First-principles data

Crystal & Space group & System & Method & Remark & Result \\
\hline
an extra Mo atom in amorphous GeSe2 & - & charge +1, mean over cells' lowest sites & r2SCAN & a learned potential made the glass; the guest binds to a flaw of the glass in some cells & atoms-in-molecules (AIM) charge on Mo 1.23 e; total magnetization 1.7 μ_B \\
low quartz (SiO$_2$) & - & interstitial hydrogen adjacent to a phosphorus-for-silicon substitution, charge +1, spin 1/2, about C1 symmetry, nucleus: Si with 4 O at 1.59 to 1.68 Å, 2.83 Å from the atom with the most spin & DD-PBE0 on HSE06 geometries & this charge is never the stable one; the isotropic part lacks core polarization & A$_{iso}$(²⁹Si) 3.39 MHz; ²⁹Si dipolar hyperfine coupling T (A∥ = a$_{iso}$ + 2T) -0.70 MHz \\
dimer-reconstructed Si(100)-(2×1) surface with each dimer atom capped by one H & - & etch step (*Si)2(*SiH)SiH + Cl2(g) → (*Si)(*SiH)SiHCl + *SiCl (Cl2 breaking the Si-Si back bond), 1.18 nm² surface cell & r²SCAN+rVV10 & - & change in zero-point energy on adsorption, before reaction 0.01 eV \\
low-density a-InGaZnO$_4$ model with ρ = 4.75 g·cm⁻³ & - & O atom (neighbours Ga at 1.83 Å (which has 3 O), Zn at 1.99 Å (3 O), In at 2.13 Å (5 O); 2.75 Å from the defect) at an O vacancy holding one H (charge -1; as H on metal; the missing O was bonded to 1 In, 2 Ga and 1 Zn; nearest metals Ga at 1.9 Å, Ga at 2.2 Å, In at 2.3 Å, Ga at 2.9 Å and Zn at 3.0 Å) & r2SCAN & such values missed their lab check; a learned potential made the glass; metals trap two of the electrons, and in HSE06 such forms are almost never as stable as charge +1 & ¹⁷O C_Q 4.50 MHz; EFG tensor asymmetry 0.19 \\
monoclinic NbRh & P2/m & r2SCAN cell and atomic positions, with c > a > b & r²SCAN + SOC & the lattice has imaginary phonons at 295 K in one or more functionals & ρ·λ (constant-MFP model, with ρ taken as 3/Tr σ) 7.89 ×10⁻¹⁶ Ω m² \\
gaseous CFCl2 & - & name: dichlorofluoromethyl radical & ωB97M-V without VV10//ωB97X-D3(BJ) & not checked against measurements & mean static electronic polarisability 6.49 Å³ \\
isolated W atom on free-standing monolayer h-BN with a tetravacancy (one N and its 3 neighbours removed) whose 6 rim sites are occupied by O & - & - & HSE06+rVV10 on r²SCAN+rVV10 geometries & the same calculation in r2SCAN+rVV10 missed its lab check & −ΔE$_{ads}$ at the most stable site, relative to the free atom 0.35 eV; relative energy of the permeation transition state (reference: isolated atom) 0.97 eV; energy at the global minimum site vs. adatom on the pristine sheet -0.02 eV; energy of the penetration transition state referenced to the adatom on the pristine sheet 1.29 eV \\
hydroxylated monoclinic ZrO2(-111), with 4.5 bridging OH per nm², carrying the product of O-H* + MoO2Cl2 → O-MoO2Cl* + HCl & - & H2 adsorbed, 1.33 nm² supercell & r²SCAN+rVV10 & the precursor's own reaction is doubtful & minimum H(molecule)–Zr(surface) distance 2.55 Å; Bader charge of the adsorbate 0.01 e \\
free-standing 2H-MoTe$_2$ monolayer with Cu at the Te site & - & - & r²SCAN+rVV10 + SOC & such values missed their lab check & (0/+1) donor level above the valence band 0.07 eV; (0/+1) donor level below the conduction band 0.97 eV; (+1/0) charge transition level relative to the vacuum level -4.88 eV; (−1/0) acceptor level above the valence band 0.72 eV; (−1/0) acceptor level below the conduction band 0.32 eV; (0/-1) charge transition level relative to the vacuum level -4.23 eV \\
polar orthorhombic (Pca21) HfO2 & - & (111) film at +2% biaxial strain, single domain, axis 1 the long one and 3 along the polarization as counted from fluorite & r2SCAN & not checked against measurements & elastic stiffness C$_{11}$ 287 GPa; elastic stiffness C$_{22}$ 394 GPa; elastic stiffness C$_{33}$ 392 GPa; elastic stiffness C$_{23}$ 116 GPa; elastic stiffness C$_{13}$ 69 GPa; elastic stiffness C$_{12}$ 100 GPa \\
wurtzite Al$_{0.75}$Sc$_{0.25}$N with 4.17% Si on the cation sublattice and 4.17% C on the anion sublattice & - & fully relaxed, single Al$_{34}$Sc$_{12}$Si$_2$C$_2$N$_{46}$ SQS & r²SCAN+rVV10 & - & N effective coordination number 3.8; mean bond length around N 1.927 Å; C effective coordination number 3.9; mean bond length around C 1.925 Å \\
subsurface interstitial O under the Ni-terminated δ-Ni2Si(100) surface & - & axes b < a < c, the most weakly bound atom of an adsorbed layer of 5.7 O atoms/nm² (3 per cell), with the others left on the surface, most stable site 2.15 to 4.3 Å deep & rev-vdW-DF2 & - & smallest of the three oxygen vibration frequencies in the rigid-lattice approximation 148 cm⁻¹; wavenumber ν̃ of the second highest of three localised oxygen vibrations in a static lattice 313 cm⁻¹; highest of three vibrational eigenfrequencies with only the O atom free to move 594 cm⁻¹ \\